DFT results

* (11-20) BaCa6 surface (space group R-3, rhombohedral), 8.2 Å thin film: AM05 electronic DOS in a window of about ±0.2 eV centered on the Fermi energy 1.112 states/eV per atom
* Ag2Al (space group P4/nmm), (100) surface, 8.6 Å film: WC electronic DOS in a window of about ±0.2 eV centered on the Fermi energy 0.340 states/eV per atom
* (0001) Mg3Au2Ag2 surface (space group R-3m, rhombohedral), 6.7 Å thin film: HISS (remark: doubtful) workfunction 3.74 eV
* SiSn (space group Pmm2, orthorhombic), C at the Sn position (site 4 of 6), 16.7% C doping: vdW-DF3-opt2 theoretical E_LUMO − E_HOMO 0.000 eV
* YZr5Zn6 (space group Immm, orthorhombic), neutral Zn antisite on the Zr site (site 2 of 3), 24-site supercell: PBEsol electronic DOS in a window of about ±0.4 eV centered on the Fermi energy 0.682 states/eV per atom
* Al3BN2P2 (space group P3m1, trigonal), neutral P monovacancy (3-fold site), 32-atom simulation cell, with respect to the elemental phases: r²SCAN E_form 4.39 eV
* Sc9HfAl2 (space group P4/mmm, tetragonal), neutral Sc monovacancy (site 1 of 4), 24-site supercell: PBEsol electronic DOS in a window of about ±0.4 eV centered on the Fermi energy 1.324 states/eV per atom
* Au6AgIn2, slab model of the (100) surface, thickness ~9 Å, Sn replacing the outermost In atoms: PBEsol theoretical VBM–CBM gap 0.00 eV
* Mg3Cd3Se4Te2 (space group P1, triclinic), neutral Mg monovacancy (site 1 of 3), 24-site supercell: HSE06 theoretical widest band gap in the vicinity of the Fermi level 1.722 eV, theoretical E_LUMO − E_HOMO 0.000 eV, highest spin moment of any atom 0.517 μ_B
* In2NP (space group P3m1, trigonal), C at the N position (site 1 of 3), 1 out of 9: LDA (remark: doubtful: it includes the strain energy of another functional's geometry) substitutional energy 2.83 eV
* Mn2AuN (space group R-3m): LDA magnetic moment per atom 1.09 μ_B/atom
* W2MoVSe8 (space group Pmm2, orthorhombic): r²SCAN (remark: doubtful: a missing or small moment may come from starting with too little spin, or none) electronic DOS in a window of about ±0.4 eV centered on the Fermi energy 0.336 states/eV per atom
* Ni4Cu3In3 (space group P-3m1, trigonal), Au at the Cu position (6-fold site), 1 out of 9: r²SCAN a-axis length 4.169 Å, unit cell dimension c 10.05 Å, average nearest-neighbor distance at the 6-coordinate dopant site 2.583 Å, relative change in volume per atom 1.093 %
* Ba4Mn3NiAs4N2 (space group P1, triclinic): PBEsol (remark: doubtful) magnetic moment per atom 0.10 μ_B/atom
* Au5Ag (space group Amm2, orthorhombic), neutral O interstitial defect, supercell size: 36 atoms, chemical potential limit: Ag-rich: HSE06 (remark: doubtful: it includes the strain energy of another functional's geometry) E_form 1.76 eV
* Mn2ZnC (space group P63/mmc, hexagonal), neutral Zn monovacancy, 32-atom simulation cell, with respect to the elemental phases: HSE06 (remark: doubtful: it includes the strain energy of another functional's geometry) E_form 1.44 eV
* Sc2Ag2Cr3WO16 (space group P-4m2): HSE06 ρ 4.847 g/cc, mean nearest-neighbor separation 1.769 Å, a-axis length 7.093 Å, unit cell dimension c 6.139 Å, average distance d_avg from Cr to the 4 nearest atoms 1.635 Å, average distance d_avg from W to the 4 nearest atoms 1.782 Å
* In3Al5PAs7 (space group R3m, rhombohedral), neutral Al monovacancy (site 5 of 5), 48-atom simulation cell, with respect to the elemental phases: r²SCAN E_form 4.50 eV
* Hf2SnGeO8 (space group P2/m, monoclinic), neutral H interstitial defect, 24-atom simulation cell, with respect to the elemental phases: PBEsol E_form 0.70 eV
* CaNiAsN (space group P4/nmm, tetragonal): rev-vdW-DF2 electronic DOS in a window of about ±0.4 eV centered on the Fermi energy 0.380 states/eV per atom
* Ti3Zn2Ga (space group Cmmm, orthorhombic): vdW-DF2 electronic DOS in a window of about ±0.2 eV centered on the Fermi energy 0.947 states/eV per atom
* LaZnRhGe2 (space group I-4m2, tetragonal): BEEF-vdW (remark: doubtful: it includes the strain energy of another functional's geometry) heat of formation -0.64 eV atom⁻¹
* (10-10) YGa3Al2 surface (space group P-3m1, trigonal), 11.7 Å thin film: PBEsol workfunction 4.25 eV
* V4ZnAlC2 (space group P-6m2): PBEsol minimum optical phonon frequency ω_min at the Γ point (imaginary modes negative) 96.90 cm^-1